Computed values

PdCuZn (I4mm) / PBEsol / density of states within about 0.2 eV of the Fermi level 0.336 states/eV per atom / mean Fermi velocity 7.325 10⁵ m/s / shear modulus (Hill average) 43.26 GPa / Young's modulus (Hill average) 119.2 GPa / elastic constant C11 183.0 GPa / elastic constant C12 150.5 GPa